Computed values

At the r²SCAN level, triclinic disodium dimolybdate (space group P1̄, triclinic) shows a calculated electronic band gap of 3.6 eV.

At the the study of doping limits (r2SCAN+rVV10, against HSE06's band edges) level, triclinic Ag₄Hg₃Se₉Sn₂ (space group P1, triclinic) shows a Fermi-level limit for hole doping, measured upward from the top of the valence band of 0.40 eV and an n-type doping limit below the CBM of -0.13 eV.

At the r²SCAN level, hexagonal MoN₂Y (space group P6₃/mmc, hexagonal) shows a density of 7.48 g/cm^3, an energy relative to competing phases of 338 meV atom⁻¹, a cohesive energy per atom of 5.81 eV/atom and a N(E_F) of 0.90 per eV per atom.

At the r²SCAN level, the (010) surface of Pr2Ni2Cd (space group Cmmm) shows a DFT-r2SCAN adsorption energy of atomic fluorine of -2.563 eV.